Simulation summary

formula, space group, case, functional, remark, result, expt.
NbV, Pm-3m, -, PET-OMat-S (machine-learned potential), -, C11 201.5 GPa; C12 142.7 GPa; C44 -26.73 GPa, -
Hf3VWC5, #160, -, PBEsol, -, volume 11.1 A^3/atom, -
TiPtIr2Si4, #6, +1.5% uniaxial strain along [001], PBEsol, -, a-axis lattice constant 5.417 Å; unit cell dimension b 3.527 Å; unit-cell parameter c 6.203 Å; calculated density 10.37 g cm⁻³; mean nearest-neighbour (NN) spacing 2.427 Å; shortest Ir–neighbor distance in the first coordination shell 2.362 Å, -
MoNbS4, P-6m2, -, PBE+D3(BJ), without LO-TO splitting, highest-frequency Γ mode without LO–TO splitting 445 cm^-1, -
h-BN, P63/mmc, +0.5% biaxial strain in the (0001) plane, rev-vdW-DF2, -, a-axis lattice constant 2.522 Å; unit-cell parameter c 6.553 Å; calculated density 2.282 g cm⁻³; mean nearest-neighbour (NN) spacing 1.456 Å; shortest N–neighbor distance in the first coordination shell 1.456 Å; largest N–ligand distance in the first coordination shell 1.456 Å, "unstrained BN (graphite-like, P63/mmc): density = 2.25 g/cm³ (crystal specific gravity); unstrained BN (hexagonal, P63/mmc): a = 2.5, c = 6.65 Å"
HfZrTi2Ge4Si4, #21, +1.5% uniaxial strain along [010], r2SCAN, -, a-axis lattice constant 8.635 Å; unit cell dimension b 8.981 Å; unit-cell parameter c 5.014 Å; calculated density 6.562 g cm⁻³; mean nearest-neighbour (NN) spacing 2.653 Å; shortest Ti–neighbor distance in the first coordination shell 2.681 Å, -
Li2VNbO6, #146, -, PBE, -, calculated direct band gap 2.771 eV, -
Pd7Ga3, #12, -, PBEsol, -, D(E) averaged from about 0.2 eV below to about 0.2 eV above E_F 0.298 states/eV per atom, -
α-rhombohedral boron, -, -3% uniaxial strain along [1-100], PBEsol, -, "minimum optical phonon frequency ω_min at the Γ point (imaginary modes negative) 485.3 cm^-1; orientationally averaged electronic relative permittivity ε_r,∞ 9.622; long-wavelength index of refraction (isotropic average) 3.102", "unstrained B (beta-rhombohedral, R-3m): electronic permittivity = 8.4 (polycrystal, short-wavelength side of the 21 um absorption band); unstrained B (phase not stated): refractive index = 3.4"
HoAuSn, F-43m, -, PBEsol, -, magnetization M 1.23 Bohr magnetons per atom, -
ScInGa2O6, #146, -, revPBE, -, volume 11.6 A^3/atom, -
V2TaNbO8, C2/m, -, r2SCAN, -, magnetization M 0.32 Bohr magnetons per atom, -